{"compound": "α-quartz SiO2(0001) with 9.7 F per nm²", "system": "etch step (*O)2SiF2 + F(g) → (*O)SiF3 + *O• (F• breaking the Si-O back bond, from the Si side), 1.44 nm² cell", "method": "r²SCAN+rVV10", "equilibrium length of the newly formed Si-F bond in the optimized product structure [Å]": 1.57}
{"compound": "Si(111) whose top-layer Si atoms each carry one Cl", "system": "etch step (*Si)2SiCl2 + F(g) → (*Si)SiCl2F + *Si• (F• breaking the Si-Si back bond; once the site has reacted with 1 Cl2), 1.15 nm² slab cell", "method": "r²SCAN+rVV10", "remark": "an adsorbed atom starts beneath the surface; includes the strain of a crowded layer; its electronic state is in doubt; other bonds change too", "equilibrium length of the newly formed Si-F bond in the optimized product structure [Å]": 1.59}